Compound	Space group	System	Theory	Calculated band gap [eV]
tetragonal Ti2Ge	I4/mmm	-	HISS	0.00
monoclinic Cs2PbSbH	P2_1/m	(010) surface plane, 13.9 Å thick layer	HISS	0.19